Computed values

Q: What does CHGNet 0.3.0 (machine-learned potential) give for Ag₃Zn₆Ga₂BO₁₂ (I222) (ε_biax = +2.25% in the (010) plane)?
A: The energy relative to the unstrained cell is 3.581 meV/atom and the mean in-plane stress, positive in tension is 2.141 GPa.

Q: What does mBEEF give for RbKCdO2 (I4mm) (+3% biaxial strain in the (001) plane, other dimensions held)?
A: The energy relative to the unstrained cell is 5.686 meV/atom and the mean in-plane stress, positive in tension is 1.331 GPa.

Task: estimate the PET-OMAD-S (machine-learned potential) result for Tl2PdF3Br (Amm2) (+6.75% shear strain between [001] and [100]).
Answer: energy relative to the unstrained cell 2.153 meV/atom and shear stress 0.475 GPa

Q: What does rev-vdW-DF2 give for hexagonal GeSb4Te7 (P-3m1) (+4.5% shear strain between [11-20] and [1-100])?
A: The energy relative to the unstrained cell is 6.271 meV/atom and the shear stress is 1.411 GPa.

Q: What does PBEsol give for Hg₃Zn₅S₅Se₃ (P3m1) (ε_biax = -0.5% in the (0001) plane)?
A: The energy relative to the unstrained cell is 0.397 meV/atom and the mean in-plane stress, positive in tension is -0.535 GPa.

Task: estimate the PBEsol result for a sheet of Sn₄Se₃Te (+2.25% in-plane biaxial strain).
Answer: energy relative to the unstrained cell 8.627 meV/atom and mean in-plane stress, positive in tension 1.249 N/m

Q: What does Tersoff (force field) give for CSi₅ (C222) (ε_biax = +1.5% in the (010) plane)?
A: The energy relative to the unstrained cell is 4.574 meV/atom and the mean in-plane stress, positive in tension is 3.022 GPa.

Task: estimate the PET-MAD-S 1.6+D3(BJ) (machine-learned potential) result for ScOI (C2/m) (-3% biaxial strain in the (100) plane).
Answer: energy relative to the unstrained cell 21.20 meV/atom and mean in-plane stress, positive in tension -5.406 GPa

Q: What does PET-OMat-S (machine-learned potential) give for CuGeSiP₃ (Cm) (ε_biax = -0.75% in the (100) plane)?
A: The energy relative to the unstrained cell is 1.227 meV/atom and the mean in-plane stress, positive in tension is -1.350 GPa.

Task: estimate the CHGNet 0.3.0 (machine-learned potential) result for CaRu₂S₅O (Cm) (-2% uniaxial strain parallel to [100]).
Answer: energy relative to the unstrained cell 1.183 meV/atom and uniaxial stress, positive in tension -1.160 GPa

Q: What does r2SCAN give for Zr5Al3 (I4/mcm) (-1.5% uniaxial strain along [001])?
A: The energy relative to the unstrained cell is 2.385 meV/atom and the uniaxial stress, positive in tension is -2.334 GPa.

Q: What does PET-OMat-S (machine-learned potential) give for MnB4 (Pnnm) (+3% biaxial strain in the (100) plane)?
A: The energy relative to the unstrained cell is 24.62 meV/atom and the mean in-plane stress, positive in tension is 17.48 GPa.

Q: What does GFN1-xTB (tight binding) give for Pb5SnSe6 (P-3m1) (+2% biaxial strain in the (11-20) plane)?
A: The energy relative to the unstrained cell is 10.63 meV/atom and the mean in-plane stress, positive in tension is 3.272 GPa.

Task: estimate the optPBE-vdW result for stannite Cu₂HgSnTe₄ (biaxially strained by +3% in the (100) plane, cell otherwise fixed).
Answer: energy relative to the unstrained cell 14.24 meV/atom and mean in-plane stress, positive in tension 2.295 GPa

Task: estimate the r2SCAN result for GaIn3N2Sb2 (Pm) (+1.2% uniaxial strain along [001]).
Answer: energy relative to the unstrained cell 0.523 meV/atom and uniaxial stress, positive in tension 0.584 GPa

Q: What does MACE-MPA-0 (machine-learned potential) give for Hf₃Zr₃GaBi₂ (P-62m) (ε_biax = +4.5% in the (11-20) plane)?
A: The energy relative to the unstrained cell is 41.51 meV/atom and the mean in-plane stress, positive in tension is 6.246 GPa.